DFT results

Task: estimate the VASP (PBEsol, Makov-Payne) result for fourfold-coordinated vacancy adjacent to Y in HfO2 at Δμ(O) = −4.15 eV.
Answer: trap depth of the first electron 1.66 eV and lattice relaxation energy for the first electron 1.04 eV